| crystal | space group | case | functional | ΔE relative to the Imm2 ordered structure (33% unlike pairs) [meV atom⁻¹] |
|---|---|---|---|---|
| TaNbP2 | Imm2 | Imm2 order with 50% unlike pairs | r2SCAN meta-GGA | -0.609 |